Simulation summary

DFT-r2SCAN run on CNNb2 (Pm), -1% (100) biaxial strain finished: lattice strain Δd/d0 of the (100) planes = 0.764 %